First-principles data

r2SCAN+rVV10 predicts that the (110) surface of RuIr2NiAl4 in P4mm (6.3 Å film) has a mean density of states in a window of roughly ±0.2 eV centred on E<sub>F</sub> of 0.489 states/eV per atom.
SG4 predicts that the (11-20) surface of intermetallic NiAgCu<sub>4</sub>Al<sub>2</sub> in R3m, no. 160 (thickness t = 4.1 Å) (remark: doubtful) has a mean density of states in a window of roughly ±0.2 eV centred on E<sub>F</sub> of 0.383 states/eV per atom.
HSE12s predicts that the (10-11) surface of RuPt in R-3m (4.7 Å film) has a mean density of states in a window of roughly ±0.2 eV centred on E<sub>F</sub> of 0.841 states/eV per atom.
HISS gives a (001) film of FeRh2Al8 (about 11 Å thick (on the ordered crystal's own axes), with Si for the outermost Al) a mean density of states in a window of roughly ±0.2 eV centred on E<sub>F</sub> of 0.155 states/eV per atom, a spin polarisation of the electronic states near the Fermi level of 40.34 % and a maximum site-projected spin moment of 2.738 Bohr magnetons.
optB88-vdW predicts that the (100) surface of YPd2Zn4 in P42/mnm (3.7 Å film) (remark: doubtful) has a mean density of states in a window of roughly ±0.2 eV centred on E<sub>F</sub> of 0.636 states/eV per atom.
rMS-RPBEl predicts that the (11-20) surface of TiTaNb2C3 in R3m (7.8 Å film) has a mean density of states in a window of roughly ±0.2 eV centred on E<sub>F</sub> of 0.575 states/eV per atom.
LDA gives NiSeS in R-3m, no. 166 a mean density of states in a window of roughly ±0.2 eV centred on E<sub>F</sub> of 0.469 states/eV per atom.
r²SCAN predicts that the (110) surface of intermetallic TiTaIr<sub>2</sub> in P4/mmm, no. 123 (thickness t = 8.2 Å) has a mean density of states in a window of roughly ±0.2 eV centred on E<sub>F</sub> of 0.825 states/eV per atom.
PBEsol gives Ca<sub>2</sub>FeN<sub>2</sub> (calcium iron nitride) in C2/m, no. 12 (remark: not the ground state) a mean density of states in a window of roughly ±0.2 eV centred on E<sub>F</sub> of 0.229 states/eV per atom, a spin polarisation of the electronic states near the Fermi level of 5.65 % and a maximum site-projected spin moment of 1.448 Bohr magnetons.
vdW-DF-C09 predicts that the (101) surface of intermetallic IrNiSn<sub>4</sub> in P4/mmm, no. 123 (thickness t = 7.2 Å) (remark: doubtful) has a mean density of states in a window of roughly ±0.2 eV centred on E<sub>F</sub> of 0.400 states/eV per atom.
r²SCAN predicts that intermetallic Ru<sub>2</sub>Rh<sub>2</sub>Co<sub>3</sub> in R3m, no. 160 has a mean density of states in a window of roughly ±0.2 eV centred on E<sub>F</sub> of 1.045 states/eV per atom, a spin polarisation of the electronic states near the Fermi level of -30.30 % and a maximum site-projected spin moment of 2.134 Bohr magnetons.
MS-B86bl gives the (110) surface of Pd2Bi in Cmc21 (10.1 Å film) a mean density of states in a window of roughly ±0.2 eV centred on E<sub>F</sub> of 0.540 states/eV per atom.
r²SCAN gives the (110) surface of TiVRhGa in F-43m (6.5 Å film) a mean density of states in a window of roughly ±0.2 eV centred on E<sub>F</sub> of 0.504 states/eV per atom, a spin polarisation of the electronic states near the Fermi level of 41.25 % and a maximum site-projected spin moment of 2.419 Bohr magnetons.
r²SCAN gives the (110) surface of intermetallic Ca<sub>2</sub>LaNi in P4mm, no. 99 (thickness t = 7.5 Å) a mean density of states in a window of roughly ±0.2 eV centred on E<sub>F</sub> of 0.894 states/eV per atom.
v2-sregTM predicts that CuP<sub>4</sub> (copper phosphide) in P2<sub>1</sub>/c, no. 14 has a mean density of states in a window of roughly ±0.2 eV centred on E<sub>F</sub> of 0.337 states/eV per atom.
HSEsol gives intermetallic YNi<sub>4</sub>GaAl<sub>2</sub> in R-3m, no. 166 a mean density of states in a window of roughly ±0.2 eV centred on E<sub>F</sub> of 0.291 states/eV per atom.
HSE06 predicts that the (100) surface of CaNi<sub>4</sub>Sb<sub>2</sub> (calcium nickel antimonide) in P4<sub>2</sub>/mnm, no. 136 (thickness t = 11.3 Å) has a mean density of states in a window of roughly ±0.2 eV centred on E<sub>F</sub> of 0.406 states/eV per atom.
mBEEF predicts that the (0001) surface of Sc<sub>3</sub>S<sub>2</sub> (scandium sulfide) in R-3c, no. 167 (thickness t = 8.8 Å) has a mean density of states in a window of roughly ±0.2 eV centred on E<sub>F</sub> of 1.078 states/eV per atom.
PBEsol predicts that WPd3 in I4/mmm has a mean density of states in a window of roughly ±0.2 eV centred on E<sub>F</sub> of 0.658 states/eV per atom and a mean Fermi velocity ⟨v<sub>F</sub>⟩ of 3.912 10⁵ m/s.
HSE06 predicts that the (001) surface of intermetallic HfTi<sub>5</sub>Ga<sub>6</sub> in Immm, no. 71 (thickness t = 17.9 Å) has a mean density of states in a window of roughly ±0.2 eV centred on E<sub>F</sub> of 0.550 states/eV per atom.
PBEsol predicts that the (11-20) surface of CoCuO<sub>3</sub> (cobalt copper oxide) in R-3, no. 148 (thickness t = 4.8 Å) (remark: doubtful) has a mean density of states in a window of roughly ±0.2 eV centred on E<sub>F</sub> of 0.575 states/eV per atom, a spin polarisation of the electronic states near the Fermi level of -40.50 % and a maximum site-projected spin moment of 1.462 Bohr magnetons.
r²SCAN gives the (11-20) surface of intermetallic BaSrPt in P3m1, no. 156 (thickness t = 8.8 Å) a mean density of states in a window of roughly ±0.2 eV centred on E<sub>F</sub> of 0.377 states/eV per atom.
LDA predicts that the (100) surface of LiO<sub>3</sub> (lithium oxide) in Imm2, no. 44 (thickness t = 8.2 Å) has a mean density of states in a window of roughly ±0.2 eV centred on E<sub>F</sub> of 0.401 states/eV per atom.
r²SCAN predicts that Y5RuAg4 in P4/mmm has a mean density of states in a window of roughly ±0.2 eV centred on E<sub>F</sub> of 0.602 states/eV per atom.